Computed values

[hybrid DFT (HSE06)] monoclinic O2Zr, Mn(Zr), charge 0, spin 3/2, about C1 symmetry, nucleus: Zr with 7 O at 2.04 to 2.26 Å, 3.12 Å from the atom with the most spin (remark: hardly checked against measurements for such a metal; the isotropic part is numerically unsure by about 3 MHz; the isotropic part lacks core polarization): a_iso(⁹¹Zr) = -5.66 MHz